VCu2BiO6 (P-1) by r2SCAN+U -> distance to the convex hull 23 meV per atom, density ρ 6.27 g/cc, ΔEf with SOC -1.484 eV/atom
HoCoSi2 (Cmcm) by DFT-r2SCAN -> ρλ along the worst axis 33.8 ×10⁻¹⁶ Ω m²
Al3Cu2IrSc3 (P-62m) by DFT-r2SCAN -> number of 3d electrons per scandium atom in filled states 1.8, band center ε_3d − EF of occupied Sc states -1.80 eV, number of 5d electrons per iridium atom in filled states 8.1, band center ε_5d − EF of occupied Ir states -3.10 eV, number of 3d electrons per copper atom in filled states 9.7, band center ε_3d − EF of occupied Cu states -3.48 eV
Nb2MnBa3O9 (P-3m1) by r2SCAN+U shifted to the HSE06 gap -> static index of refraction (electronic only) 2.14, optical permittivity ε_opt 4.56, real refractive index (589 nm) 2.20, long-wavelength refractive-index anisotropy 0.021, Δn at 589 nm 0.022, Abbe number 25
GaCo4Mn2Si (R-3m) by DFT-r2SCAN -> mean Mn Bader volume 9.8 Å³, mean Co Bader volume 11.6 Å³, mean Ga Bader volume 11.5 Å³, mean Si Bader volume 11.6 Å³
C5H16Cl2O9P2Zn (P-1) by r2SCAN+rVV10 -> E(VB) − E(VB−1) 0.01 eV
GaZn2Au2 (Pmmn) by DFT-r2SCAN -> bare conduction-electron plasma energy Ep 7.61 eV, lowest bare plasma energy over all polarisations 6.36 eV, lowest bulk plasmon energy 11.46 eV, plasmonic quality factor −ε1/ε2 at 633 nm 1.6, solar absorptance of an opaque sample 21 %, VLT (10 nm film) 31 %
Ba4PI3 (Cmmm) by r2SCAN+rVV10 -> real part of the dielectric constant at a wavelength of 633 nm 1.8, imaginary part of the dielectric function at 633 nm 0.74